Crystal, Symmetry, System, Theory, Remark, Result
CsCl-type FeCo, -, (110) surface plane, DFT (r2SCAN), -, H adsorption energy (r2SCAN) -0.66 eV; S adsorption energy (r2SCAN) -2.46 eV; r²SCAN adsorption energy difference ΔE_H* − ΔE_S* 1.79 eV
Pd17In4Se4, I4/m, (110) surface plane, DFT (r2SCAN), -, H adsorption energy (r2SCAN) -0.47 eV; r2SCAN-calculated adsorption energy E_ads for CO -1.922 eV; E_ads(H) − E_ads(CO) (r²SCAN) 1.45 eV
Ti7MoN8, Fm-3m, "(100) surface, slab: large", DFT (r2SCAN), -, H adsorption energy (r2SCAN) -0.51 eV; r2SCAN-calculated adsorption energy E_ads for OH -1.00 eV; E_ads(H) − E_ads(OH) (r²SCAN) 0.48 eV
Ni9O10, P-1, (10-3) surface, DFT (r2SCAN), -, H adsorption energy (r2SCAN) -0.80 eV; S adsorption energy (r2SCAN) 0.81 eV; r²SCAN adsorption energy difference ΔE_H* − ΔE_S* -1.61 eV
Nb2Au3, I4/mmm, (001) surface, DFT (r2SCAN), -, H adsorption energy (r2SCAN) 0.03 eV; Cl adsorption energy (r2SCAN) -1.03 eV; r²SCAN adsorption energy difference ΔE_H* − ΔE_Cl* 1.07 eV
La2Au, Pnma, -, DFT (r2SCAN), -, H adsorption energy (r2SCAN) -1.053 eV; r2SCAN-calculated adsorption energy E_ads for CO -3.02 eV
Li3Ag3Sn2, R3m, (0001) surface plane, DFT (r2SCAN), -, H adsorption energy (r2SCAN) 0.21 eV; Cl adsorption energy (r2SCAN) -1.82 eV; r²SCAN adsorption energy difference ΔE_H* − ΔE_Cl* 2.03 eV
Fe6CoSi, P4/mmm, (100) surface plane, DFT (r2SCAN), -, H adsorption energy (r2SCAN) -0.82 eV; N adsorption energy (r2SCAN) -1.19 eV; r²SCAN adsorption energy difference ΔE_H* − ΔE_N* 0.37 eV
ScRuSi, P-62m, "(0001) surface, slab: large", DFT (r2SCAN), -, H adsorption energy (r2SCAN) -1.00 eV
PrHfPd6, P4/mmm, "(112) surface plane, slab: large", DFT (r2SCAN), -, H adsorption energy (r2SCAN) -0.83 eV; N adsorption energy (r2SCAN) 0.39 eV; r²SCAN adsorption energy difference ΔE_H* − ΔE_N* -1.219 eV
Sc6Se5S, C2/m, -, DFT (r2SCAN), -, H adsorption energy (r2SCAN) -0.06 eV
Hf5Ga2C3, R-3m, (0001) surface, DFT (r2SCAN), -, H adsorption energy (r2SCAN) -1.56 eV; N adsorption energy (r2SCAN) -3.13 eV; r²SCAN adsorption energy difference ΔE_H* − ΔE_N* 1.57 eV
ScZn2Ge2, P-3m1, "(0001) surface plane, slab: large", DFT (r2SCAN), -, H adsorption energy (r2SCAN) -0.392 eV; r2SCAN-calculated adsorption energy E_ads for CO -0.48 eV; E_ads(H) − E_ads(CO) (r²SCAN) 0.08 eV
Ni2Ga3, P-3m1, -, DFT (r2SCAN), -, H adsorption energy (r2SCAN) -0.22 eV; N adsorption energy (r2SCAN) 0.81 eV; r²SCAN adsorption energy difference ΔE_H* − ΔE_N* -1.03 eV
ZrRh3B, Pm-3m, -, DFT (r2SCAN), −1.12 eV on another face, H adsorption energy (r2SCAN) -0.29 eV
Nb3Au2, I4/mmm, (001) surface plane, DFT (r2SCAN), -, H adsorption energy (r2SCAN) -0.13 eV; Cl adsorption energy (r2SCAN) -1.26 eV; r²SCAN adsorption energy difference ΔE_H* − ΔE_Cl* 1.14 eV
TbCu16Au4In3, P-43m, "(111) surface plane, slab: large", DFT (r2SCAN), -, H adsorption energy (r2SCAN) -0.63 eV; S adsorption energy (r2SCAN) -1.74 eV; r²SCAN adsorption energy difference ΔE_H* − ΔE_S* 1.11 eV
TiW3, Immm, -, DFT (r2SCAN), -, H adsorption energy (r2SCAN) -1.18 eV; S adsorption energy (r2SCAN) -3.56 eV; r²SCAN adsorption energy difference ΔE_H* − ΔE_S* 2.38 eV
In2GeS, I-42d, (110) surface plane, DFT (r2SCAN), -, H adsorption energy (r2SCAN) 0.19 eV; r2SCAN-calculated adsorption energy E_ads for CH3 0.70 eV; E_ads(H) − E_ads(CH3) (r²SCAN) -0.51 eV
orthorhombic cobalt monophosphide, -, (011) surface plane, DFT (r2SCAN), -, H adsorption energy (r2SCAN) -0.21 eV; O adsorption energy (r2SCAN) 0.30 eV; r²SCAN adsorption energy difference ΔE_H* − ΔE_O* -0.51 eV
Hf2TiCo2Si3, Cmcm, (010) surface, DFT (r2SCAN), -, H adsorption energy (r2SCAN) -0.72 eV; S adsorption energy (r2SCAN) -3.37 eV; r²SCAN adsorption energy difference ΔE_H* − ΔE_S* 2.65 eV
Ba6Pd, Pnma, (010) surface plane, DFT (r2SCAN), -, H adsorption energy (r2SCAN) -0.87 eV; O adsorption energy (r2SCAN) -2.98 eV; r²SCAN adsorption energy difference ΔE_H* − ΔE_O* 2.11 eV
MnAl2, Immm, (100) surface plane, DFT (r2SCAN), -, H adsorption energy (r2SCAN) -0.083 eV; r2SCAN-calculated adsorption energy E_ads for CO -0.70 eV; E_ads(H) − E_ads(CO) (r²SCAN) 0.62 eV
Co2AlGe2, P-3m1, (0001) surface plane, DFT (r2SCAN), -, H adsorption energy (r2SCAN) 0.064 eV; r2SCAN-calculated adsorption energy E_ads for CO -1.05 eV; E_ads(H) − E_ads(CO) (r²SCAN) 1.11 eV
Ni5GeSi, P4/mmm, (113) surface plane, DFT (r2SCAN), -, H adsorption energy (r2SCAN) -1.03 eV; O adsorption energy (r2SCAN) -0.32 eV; r²SCAN adsorption energy difference ΔE_H* − ΔE_O* -0.71 eV
Ce2WC2, P42/mnm, (001) surface plane, DFT (r2SCAN), -, H adsorption energy (r2SCAN) -0.63 eV
SrNiGe2, Cmcm, (110) surface plane, DFT (r2SCAN), -, H adsorption energy (r2SCAN) -0.129 eV; r2SCAN-calculated adsorption energy E_ads for CO -1.27 eV; E_ads(H) − E_ads(CO) (r²SCAN) 1.14 eV
NiAs-type TiSe, P63/mmc, (10-10) surface, DFT (r2SCAN), -, H adsorption energy (r2SCAN) -0.49 eV; S adsorption energy (r2SCAN) -2.13 eV; r²SCAN adsorption energy difference ΔE_H* − ΔE_S* 1.64 eV
Ni5GeAs, P4/mmm, (001) surface plane, DFT (r2SCAN), -, H adsorption energy (r2SCAN) -0.85 eV; N adsorption energy (r2SCAN) -1.07 eV; r²SCAN adsorption energy difference ΔE_H* − ΔE_N* 0.228 eV
PdSbAs, P213, (100) surface plane, DFT (r2SCAN), -, H adsorption energy (r2SCAN) 0.063 eV; r2SCAN-calculated adsorption energy E_ads for CO -0.44 eV; E_ads(H) − E_ads(CO) (r²SCAN) 0.50 eV
Zr3Fe2Si3, Cmcm, "(010) surface plane, slab: large", DFT (r2SCAN), -, H adsorption energy (r2SCAN) -0.52 eV
Ta3Te2, I4/mmm, (001) surface plane, DFT (r2SCAN), -, H adsorption energy (r2SCAN) 0.37 eV; Cl adsorption energy (r2SCAN) 0.05 eV; r²SCAN adsorption energy difference ΔE_H* − ΔE_Cl* 0.31 eV